Calculated properties

Compound & Case & Theory & Remark & Total energy relative to the AbC AbC-stacked bilayer [meV per unit cell] & Interlayer separation measured between the facing planes of atoms [Å] & Change in electrostatic potential from the bottom vacuum to the top vacuum [mV] \\
\hline
ZrSSe monolayer (S-Zr-Se from the bottom) on HfSe$_{2}$, the upper layer displaced by 5/6 of the long diagonal of the cell relative to AbC CaB stacking & sites lettered from the bottom, anions in capitals, strained to a common lattice, AbC AbC is at 1/3 & r²SCAN+rVV10 & not checked against measurements & 53.81 & 3.435 & -102.6 \\
parallel-stacked MgCl$_{2}$ on top of HfS$_{2}$, halfway from AbC AbC to AbC BcA stacking & sites lettered from the bottom, anions in capitals, strained to a common lattice & LDA & not checked against measurements & 15.33 & 3.067 & 105.9 \\
SnSSe monolayer (Se-Sn-S from the bottom) on ZrSe$_{2}$, the upper layer displaced by 5/6 of the long diagonal of the cell relative to AbC CaB stacking & sites lettered from the bottom, anions in capitals, strained to a common lattice, AbC AbC is at 1/3 & r²SCAN+rVV10 & not checked against measurements & 53.52 & 3.505 & -237.5 \\
a bilayer of SnSSe (Se-Sn-S from the bottom) on SnSe2 midway between AbC AbC and AbC BcA stacking & sites lettered from the bottom, anions in capitals, strained to a common lattice & LDA & not checked against measurements & 38.89 & 3.019 & -292.3 \\